Computed values

* K5SnAs3 in P21/c, neutral As vacancy (6-fold site), 36-atom cell: HSE06 calculated highest occupied to lowest unoccupied eigenvalue gap 0.500 eV, net μ_spin per cell 1 μB, largest on-site spin moment 0.112 μB
* ZnIn2GeO6 in R-3, In_Ge (q = 0) defect, supercell of 40 atoms: PW91 (remark: doubtful) net μ_spin per cell 0.159 μB, largest on-site spin moment 0.010 μB
* Y4P2S3 in P-43m: PBE harmonic average of the effective mass of holes over crystal directions 0.206 m_e, modulus of rigidity (Hill average) 9.86 GPa, Hill-averaged Young's modulus 27.68 GPa, c11 73.54 GPa, c12 34.72 GPa, c44 6.04 GPa
* MgAl5, (010) thin film, approx. thickness: 7 Å, orientation: {110} (parent cubic basis), substitution: Zn for outermost Al: LDA workfunction 4.13 eV